Computed values

layered perovskite Ca3Ti2O7, (100) slab
functional: r²SCAN
VBM depth below vacuum: 4.63 eV

I2 Mg2 S1 (space group P-3c1), (0001) slab
functional: r²SCAN+rVV10
VBM depth below vacuum: 6.28 eV

Al1 O4 W1 (space group P2_1/c), (111) slab
functional: r²SCAN+U
VBM depth below vacuum: 6.01 eV

Cl1 Ga1 Te1 (space group Pca2_1), (010) slab
functional: r²SCAN+rVV10
VBM depth below vacuum: 6.98 eV